formula & space group & case & method & remark & result \\
\hline
monoclinic CsRbS$_3$Sn & C2/m & - & ensemble Monte Carlo (on r2SCAN's valleys corrected by HSE06) & - & fall of the electrons' velocity between the field of its maximum and twice that field 9 %; maximum drift velocity of electrons 0.556 10⁷ cm/s; field at which electrons reach 90% of their maximum velocity 180 kV/cm; electron mobility along the field by Monte Carlo 39 cm²/(V s); mean energy of electrons at 100 kV/cm 0.060 eV; mean velocity of electrons over their first 50 nm at 100 kV/cm 0.34 10⁷ cm/s \\
Ba3Mn2O8 & R-3m & u: 11.0, double counting: following, bands: pbesol, kelvin: 600, wavelength: 633 & PBEsol+DMFT at 600 K with U = 11 eV and no U on the anions, paramagnetic, at long wavelengths & - & long-wave refractive index by DMFT 2.33 \\
orthorhombic Ba$_4$OZn & Cmcm & - & Meep, on r2SCAN & - & wire-grid extinction ratio at 365 nm 5.2 dB; wire-grid transmittance at 365 nm 51 % \\
monoclinic AlCuSTe & Cc & - & DFT-HSE06 & - & net moment 0.0 μB/atom \\
orthorhombic GeMgSr & Pnma & - & HSE06 with spin-orbit coupling where it matters, averaged at 300 K, over all directions & - & mean hole mass in HSE06 0.47 mₑ \\
tetragonal AuPb$_4$Pd & P4/nbm & - & DFT-r2SCAN & - & net moment 0.0 μB/atom \\
orthorhombic Cs$_3$NaS$_2$ & Ibam & - & r2SCAN+rVV10 & - & volume 36 Å³/atom \\
rhombohedral As$_6$O$_{12}$Ta & R$\bar{3}$ & - & DFT-r2SCAN & - & shear modulus 13 GPa; Young's modulus 32 GPa \\
triclinic CaHf$_{15}$O$_{31}$ & P1 & - & DFT-r2SCAN & - & shear modulus 94 GPa; Young's modulus 245 GPa \\
orthorhombic Al$_2$NiSc & Cmcm & - & DFT-r2SCAN & - & energy of formation -0.7 eV/atom \\
hcp Mg & P63/mmc & - & DFT-r2SCAN & - & phonon-limited resistivity at 300 K along the best direction in r2SCAN 3.72 μΩ cm; ratio of the highest to the lowest resistivity by direction in r2SCAN 1.19; phonon-limited resistivity at 77 K by Ziman's formula in r2SCAN 0.52 μΩ cm; rise of the phonon-limited resistivity with temperature at 300 K in r2SCAN 0.376 % per K; Drude lifetime of the electrons at 300 K in r2SCAN 21.6 fs; plasma energy in r2SCAN 7.38 eV \\
monoclinic AlAsGa$_2$Se$_3$ (001) & Cm & - & DFT-r2SCAN & may be polar & surface energy 0.6 J/m2 \\